According to r²SCAN, AuGa2Sc2 [P4/mbm] has a bulk elastic modulus of 103 GPa.
At the r²SCAN+rVV10 level, As2BaSe6Te2 [P-1] shows a bulk elastic modulus of 22 GPa.
At the r²SCAN level, CaNi5P2 [Immm] shows a bulk elastic modulus of 147 GPa.
At the r²SCAN level, K3O8P2Tm [P21/m] shows a bulk elastic modulus of 62 GPa.
At the r²SCAN level, Mn2S8Zr3 [C2/m] shows a bulk elastic modulus of 59 GPa.
According to r²SCAN, SrCuGe [I41md] has a bulk elastic modulus of 60 GPa.
At the r²SCAN level, Al3Ga2SnSr5 [P-6m2] shows a bulk elastic modulus of 40 GPa.
At the r²SCAN+rVV10 level, InS4Y8 [I4/m] shows a bulk elastic modulus of 71 GPa.
According to r²SCAN, Ga12O19Sr [P63mc] has a bulk elastic modulus of 189 GPa.
At the r²SCAN level, Ag3In2Sr2 [Cmcm] shows a bulk elastic modulus of 48 GPa.
According to r²SCAN, Ta4WRh [P4/mmm] has a bulk elastic modulus of 240 GPa.
According to r²SCAN, MnNiRh2 [P4/mmm] has a bulk elastic modulus of 209 GPa.